Simulation summary

[DFT (PBEsol)] Br2 Cl2 Cs1 Y1 (space group R3m): volume = 33.1 Å³ per atom
[DFT (PBEsol)] Ag2 Cd1 S1 Sn1 Te3 (space group Cm), Cm order with 50% unlike pairs: volume = 30.3 Å³ per atom
[MACE-MPA-0+D3(BJ) (machine-learned potential)] Cl1 F3 Ge1 (space group Cmc2₁), at 4 GPa: volume = 16.2 Å³ per atom
[HISS] Ag1 Bi1 Zn1 (space group C2/m): volume = 23.3 Å³ per atom
[DFT (r2SCAN)] CoIrAl2 (space group I4/mmm): volume = 12.5 Å³ per atom
[AM05] Ag1 Al1 F6 (space group R3̄), -1% uniaxial strain along [0001]: volume = 12.0 Å³ per atom
[PET-OMat-S (machine-learned potential)] Fe3 Ir2 Ni5 (space group P3m1), +3% uniaxial strain along [0001]: volume = 12.3 Å³ per atom
[MACE-MPA-0 (machine-learned potential)] Cu3 Mo1 Ti4 (space group P4/mmm), -2.4% uniaxial strain along [100]: volume = 14.9 Å³ per atom
[Stillinger-Weber (force field)] Cd4 Hg6 S3 Se6 Te1 (space group Pm): volume = 27.6 Å³ per atom
[SevenNet-0+D3(BJ) (machine-learned potential)] As1 Ca1 P1 Rb2 Sr1 (space group Pm), -1.5% uniaxial strain along [100]: volume = 34.4 Å³ per atom
[DFT (PBEsol)] Co5 Ir1 Mo2 (space group Amm2): volume = 11.7 Å³ per atom
[DFT (r2SCAN)] Ge3 Y1 (space group Cmcm), +1% biaxial strain in the (100) plane: volume = 20.9 Å³ per atom